Simulation summary

zinc-blende BePo [F-43m] | derived from r2SCAN, and from the RPA on the lowest face (on RPBE's orbitals, with r2SCAN's relaxation) | Griffith fracture toughness K$_{Ic}$ from the RPA surface energy 0.286 MPa √m
half-Heusler ZrCoBi | derived from r2SCAN, and from the RPA on the lowest face (on RPBE's orbitals, with r2SCAN's relaxation) | Griffith fracture toughness K$_{Ic}$ from the RPA surface energy 0.778 MPa √m
AlSiCN [P3m1, no. 156] | derived from r2SCAN, and from the RPA on the lowest face (on RPBE's orbitals, with r2SCAN's relaxation) | Griffith fracture toughness K$_{Ic}$ from the RPA surface energy 1.438 MPa √m